First-principles data

| formula | symmetry | case | method | remark | highest optical phonon frequency at Γ [cm-1] |
|---|---|---|---|---|---|
| cesium sodium chromium chloride CsNaCrCl$_{6}$ | P312 | in the unit cell of CsNaMoCl$_{6}$ | DFT (PBEsol) | without LO-TO splitting | 330 |
| Sr2HfSe4 | I4/mmm | - | SevenNet-l3i5 (machine-learned potential) | without LO-TO splitting | 231 |